First-principles data

IrPd₃ (space group Pm-3m, #221); DFT (LDA); lowest optical phonon at the zone centre (negative if imaginary): 143.0 cm⁻¹
Ni₈CuAu₃ (space group P-6m2, #187), at 3 GPa; DFT (r2SCAN) (remark: doubtful); magnetic moment: 0.39 μB/atom
ScInSe₂ (space group P-3m1, #164), lattice fixed to that of ScInTe₂; hybrid DFT (HSE06); theoretical band gap: 0.66 eV
In₅AlAs₃Sb₃ (space group Amm2, #38); MACE-MPA-0 (machine-learned potential) (remark: without LO-TO splitting); highest zone-center phonon: 187 cm-1
Au₂Se (space group Pn-3m, #224); PET-OMAD-S (machine-learned potential); longitudinal speed of sound in a polycrystal: 2.904 km/s; transverse speed of sound in a polycrystal: 0.876 km/s; elastic Debye temperature: 98.22 K
In₂Sb₂B₃N₇ (space group Imm2, #44), lattice fixed to that of In₂Al₂B₃N₇; hybrid DFT (HSE06); theoretical band gap: 0.00 eV
β-lead(IV) oxide, under biaxial strain of -0.5% in the (110) plane; DFT (PBEsol); energy relative to the unstrained cell: 0.861 meV/atom; mean in-plane stress, positive in tension: -1.861 GPa
NaBaSrO₆At (space group F-43m, #216); DFT (r2SCAN); volume: 14.8 Å³/atom
Au₅Zn₃ (space group P4/mmm, #123), under biaxial strain of +0.5% in the (001) plane; PET-MAD-S 1.6 (machine-learned potential); volume: 16.3 Å³/atom
Pr₂ZnSi (space group P4/mmm, #123); DFT (PBEsol); theoretical band gap: 0.00 eV
lead tetroxide (space group Pbam, #55), +1% strain applied along the [100] axis; HSEsol+SOC; theoretical smallest direct gap: 2.539 eV; hole mass (harmonic mean over directions): 0.721 m_e
hafnium trisulphide (space group P2₁/m, #11), +1% strain applied along the [010] axis; HSE06+D3; volume: 20.7 Å³/atom
HfZr₅GaSb₂ (space group Amm2, #38), under biaxial strain of -2% in the (001) plane; DFT (r2SCAN); volume: 21.3 Å³/atom
In2W3O12 (space group Pbcn), +1.5% biaxial strain in the (001) plane; DFT (r2SCAN); energy relative to the unstrained cell: 1.675 meV/atom; mean in-plane stress, positive in tension: 0.945 GPa
Ca₄SnGeS₆ (space group C2/m, #12); DFT (r2SCAN); formation energy: -1.72 eV/atom
Gd₂CN₂O₂ (space group P-3m1, #164); DD-RSH-CAM; largest spin moment on one atom: 6.981 μB
SiI3At (space group Pmn21), at 6 GPa; rev-vdW-DF2; hole mass (harmonic mean over directions): 0.607 m_e
Hf2VGe2 (space group P4/mbm); PET-OMat-S (machine-learned potential); volume: 17.4 Å³/atom
Mg₆Si₂NF (space group Fm-3m, #225), under biaxial strain of +1.6% in the (111) plane; BLYP; volume: 17.0 Å³/atom
Na₃Tl₃Ga₂N₆ (space group P-6, #174); DFT (r2SCAN); density of states within about 0.4 eV of the Fermi level: 0.514 states/eV per atom
MgLu₂S₃ (space group P-3m1, #164); HSE03; bulk modulus: 92 GPa
In₆AlAs₆P (space group R3m, #160); PBEsol+D3(BJ) (remark: doubtful: it includes the strain energy of another functional's geometry); formation energy: -0.18 eV/atom
HfSiGe2O8 (space group C2/m); MACE-MPA-0 (machine-learned potential); formation energy: -2.45 eV/atom
La₃Cu₃Sb₄ (space group I-43d, #220), under biaxial strain of -0.75% in the (110) plane; DFT (PBEsol); onset of strong absorption (10 per μm): 1.111 eV; reflectance at 589 nm: 54.56 %; refractive index at 589 nm: 4.523; extinction coefficient at 589 nm: 3.052; refractive index at 193 nm: 1.247; extinction coefficient at 193 nm: 2.205